When Zn2TiON2 (P63mc) is calculated with r2SCAN, of the electrons alone, at long wavelengths, the Δn is 0.062 and the optical index n is 2.471. When tetragonal calcium tungsten oxide is calculated with r2SCAN+rVV10, the crystallographic density Dx is 6.24 g/cm³, the formation energy ΔEcp relative to the most competing phases is -135 meV per atom and the cohesive energy is 6.58 eV per atom. Experimentally, CaWO4 (I41/a) has a density of 6.06 g/cm³ (phosphor). When the (10-17) surface of Ta2Nb3Mo2 (R-3m) is calculated with DFT-r2SCAN, the work function is 4.62 eV. We ran a calculation of effective masses (r2SCAN on HSE06's structure, without spin-orbit coupling) on AlYCO (R-3m) and found that its splitting between the top two valence bands at the VBM is 0.00 eV. We ran DFT-r2SCAN on the (201) surface of Ba2MgSi2O7 (P-421m) and found that its surface energy per unit area is 1.05 J/m2. When CdPd5P (P4/mmm) is calculated with DFT-r2SCAN, the degree of current spin polarization (negative when minority-spin dominated) is 0.00 %, the lowest plasma frequency ωp along any direction is 4.42 eV, the max. eigenvalue of the ωp tensor is 4.78 eV, the bulk resistivity times mean free path, ρ0λ is 16.0 10⁻¹⁶ Ω m², the resistivity–mean free path product along the most favorable axis is 13.1 10⁻¹⁶ Ω m² and the resistivity–mean free path product along the least favorable axis is 17.9 10⁻¹⁶ Ω m². We ran r2SCAN+rVV10 on B1 calcium polonide and found that its heat of formation is -1.63 eV per atom. When SrCu2GeSe4 (Ama2) is calculated with r2SCAN+rVV10, the highest AO figure of merit for longitudinal acoustic waves is 36.39 10⁻¹⁵ s³/kg, the highest value of the Brillouin figure n⁷p²/(ρv) is 1506.7 10⁻⁹ m² s/kg, the mean refractive index change per unit pressure is 8.26 10⁻³ per GPa and the largest stress-optical coefficient is 28.8 per TPa.